DFT results

clean (0001) surface of ruthenium, surface Ru atom (bonded to 9 Ru, and to 2 C of the adsorbate; 0.1 Å above the adsorbate-free surface's top heavy atom) beside intact adsorbed acetylacetone (enol), areal coverage of 0.99 per square nanometer | r2SCAN on r2SCAN+rVV10 geometries | Q_Bader of Ru (ground state): 0.07 e | Ru Bader charge (core-hole state, incl. hole charge): -0.21 e